With HSE06, we obtain for LiSrSb [Pnma, #62] a formation enthalpy of -1.09 eV atom⁻¹.